Simulation summary

When an O atom (neighbours Ga at 1.96 Å (which has 5 O), In at 2.03 Å (5 O), In at 2.18 Å (5 O), In at 2.35 Å (6 O)) in amorphous In-Ga-Zn oxide (In:Ga:Zn = 2:1:1) (defect-free, quenched sample 1, 1 eV broadening, energy scale calibrated to ZnO's measured peak) is calculated with r2SCAN with half a core hole (remark: not checked against measurements; a learned potential made the glass), the cross section at the 1st of 4 maxima in the O K-edge NEXAFS spectrum is 0.74 Mb, the σ_abs at O K-edge peak 2 of 4 is 1.01 Mb, the O K-edge XANES peak cross-section (peak 3 of 4) is 0.93 Mb and the σ_peak (O K-edge, peak 4 of 4) is 0.58 Mb.
We ran transition-state theory on r2SCAN+rVV10 on the etch step *CuCl + *Cl → CuCl2(g) (the Cu is an adatom, and takes Cl from the terrace) on Cu(111) + 4.6 Cl nm⁻² (terrace) (0.88 nm² supercell) (remark: not checked against measurements; the products lie above the transition state) and found that its log10(k [s⁻¹]) of the activated step at 25 °C is 11.0, its log10(k [s⁻¹]) of the activated step at 250 °C is 11.7 and its log10(k [s⁻¹]) of the activated step at 600 °C is 12.1.
We ran r²SCAN on an O atom (bonded to 1 In and 2 Zn; 3.94 Å from the defect) at an O vacancy (charge 0; the missing O was bonded to 1 In, 1 Ga and 1 Zn; nearest metals Ga at 1.5 Å, Zn at 1.6 Å, In at 2.2 Å, Zn at 3.3 Å and Zn at 3.4 Å) in amorphous indium gallium zinc oxide with an atomic ratio of In:Ga:Zn = 2:1:2 (remark: not checked against measurements; a learned potential made the glass; with the core hole its sign may differ) and found that its ΔE_B(O 1s, initial state) with respect to the pristine-film O average is -0.40 eV and its O 1s binding energy shift in the initial-state approximation, relative to the same atom without the defect is 0.00 eV.
We ran harmonic transition-state theory on rev-vdW-DF2 on cyclo[CH2CH2CH2CH2CH2CH2CH2CH2]_ads → cyclo[CH2CH2CH2CH2CH2CH2CH2CH]_ads + H_ads at the iridium (111) surface (remark: this method missed its lab check on barriers) and found that its lg(k_fwd/s⁻¹) at 200 °C is 7.2, its lg(k_fwd/s⁻¹) at 300 °C is 8.2, its lg(k_fwd/s⁻¹) at 400 °C is 8.9, its log10 of the reverse rate constant in s⁻¹ at 300 °C, per site at unit coverages is 7.4 and its log10 of the probability of reaction per surface impingement from the gas at 300 °C is -1.3.
We ran HSE06 on a Ni interstitial in tetragonal perovskite TiBaO3 (remark: the perfect host is probably unstable at 0 K; a lower state may be missing; this method missed its lab check on levels) and found that its no-phonon line energy for hole trapping by the defect in charge state +1 is 2.73 eV, its relaxation energy E_rel (hole capture, initial charge +1) is 1.44 eV, its mean phonon energy of the q → q + 1 hole-capture transition with q = +1 is 63 meV, its Huang–Rhys factor S (lower bound, hole capture, q = +1) is 22.7, its ΔE_b (classical, nonradiative hole capture, q = +1) is 0.29 eV and its emission peak energy for radiative hole capture in charge state +1 is 1.29 eV.
When a shorted capacitor of tetragonal (P4mm) PbTiO3 (001) between Pt(001) electrodes (25 cation planes thick, ending in PbO, fcc Pt strained to fit the film, abrupt single-domain model, planes counted from the interface that the polarization points away from) is calculated with r2SCAN+rVV10 (remark: not checked against measurements), the average cation charge from Bader analysis in cation layer 7 is 1.43 e, the average cation charge from Bader analysis in cation layer 8 is 2.29 e, the average cation charge from Bader analysis in cation layer 9 is 1.43 e, the average cation charge from Bader analysis in cation layer 10 is 2.29 e, the average cation charge from Bader analysis in cation layer 11 is 1.43 e and the average cation charge from Bader analysis in cation layer 12 is 2.29 e.
We ran LAK on r2SCAN geometries on an In atom (bonded to 5 O at 2.05 to 2.27 Å) in amorphous indium gallium zinc oxide with an atomic ratio of In:Ga:Zn = 4:1:1 (no defects, quench #3) (remark: such values missed their lab check, which had only other elements; a learned potential made the glass) and found that its indium-115 quadrupolar coupling C_Q is -114 MHz.
When the O-O pair (O_i–O_i) in m-HfO2 (lowest formation energy configuration for each q) is calculated with HSE06 (remark: not checked against measurements), the relaxation volume (charge state +1, electron reservoir at the VBM) is 8.8 Å3 and the ΔV_rel (q = +1, E_F = E_C) is 8.8 Å3.
When rock-salt MgO is calculated with PBEsol, the a-axis lattice constant is 4.208 Å. In the lab, MgO (Fm-3m) shows a = 4.21 Å (NaCl type, 273 K, regression of lattice parameter data, value at 0 C).
When the reaction TaBr5* + AlH2* → TaBr4* + AlH2Br* on the Al-terminated Al3Ta(110) surface is calculated with rev-vdW-DF2 (remark: this method puts whole depositions too far uphill), the Δ_rE for separately adsorbed species is -1.68 eV.
When one N2 molecule in organosilicate glass (SiCOH) with two methyl groups to three Si (modelled as Si27C18O45H54) (at one cell's bottleneck, centred 2 Å from the nearest atom of the undisturbed glass, closest contact N to H 2.61 Å) is calculated with r2SCAN on r2SCAN+rVV10 geometries (remark: not checked against measurements; the glass is a bond-switching model; the top is approximate, as no saddle converged), the energy barrier for permeation from the gas phase to the highest saddle point on the most favourable path through the glass is 0.21 eV and the E_TS − E_min for diffusion (TS: highest point of the easiest path through the glass, min: lowest-energy site) is 0.28 eV.
We ran HSE06 on r2SCAN geometries on an O atom (neighbours Ga at 1.81 Å (which has 4 O), Ga at 1.92 Å (5 O), In at 2.19 Å (6 O); 1.67 Å from the defect) at an O vacancy (charge +2; the missing O was bonded to 3 Ga; nearest metals Ga at 2.0 Å, Ga at 2.1 Å, Ga at 2.2 Å, Zn at 2.7 Å and Zn at 3.1 Å) in amorphous indium gallium zinc oxide with an atomic ratio of In:Ga:Zn = 1:2:1 (remark: such values missed their lab check; a learned potential made the glass) and found that its ¹⁷O quadrupole coupling constant (C_Q) is 5.86 MHz and its asymmetry parameter η of the electric field gradient tensor is 0.30.
When the gas-phase dissociative electron attachment e⁻ + ZrF4(py) → ZrF4⁻ + pyridine (py: pyridine) is calculated with B2GP-PLYP-D3(BJ)//ωB97X-D3(BJ) (remark: not checked against measurements), the reaction threshold energy from thermochemistry at 0 K is 0.58 eV.
When an O atom (bonded to 2 In, 1 Ga and 1 Zn at 1.89 to 2.42 Å) in amorphous indium gallium zinc oxide with an atomic ratio of In:Ga:Zn = 5:1:3 (no defects, quench #4) is calculated with r²SCAN (remark: such values missed their lab check; a learned potential made the glass), the ¹⁷O quadrupole coupling constant (C_Q) is 3.82 MHz and the asymmetry parameter η of the electric field gradient tensor is 0.35.
We ran transition-state theory on r2SCAN+rVV10 on the etch step *WO + *Cl → WOCl(g) (the W is an adatom, and takes Cl from the terrace) on W(110) + 3.5 Cl nm⁻² (terrace) (1.13 nm² supercell) (remark: not checked against measurements; the products lie above the transition state) and found that its log10(k [s⁻¹]) of the activated step at 25 °C is 3.3, its log10(k [s⁻¹]) of the activated step at 250 °C is 7.4 and its log10(k [s⁻¹]) of the activated step at 600 °C is 9.6.
When trichloro(cyclopentadienyl)hafnium adsorbed on a full inhibitor layer of bis(dimethylamino)dimethylsilane (bound by SiMe2(NMe2)2 + H* → SiC4H12N* + C2H7N; 2.1 per nm²) on a-SiO2 (4.1 OH/nm²) (surface cell area 1.45 nm²) is calculated with r2SCAN+rVV10 (remark: one patch of a glass that a learned potential made; the slab has a lower form), the minimum H(molecule)–O(surface) distance is 2.43 Å, the Δz of the precursor's Hf from the undisturbed layer's top heavy atom, positive above it is 1.5 Å and the Q_Bader(adsorbate) is -0.01 e.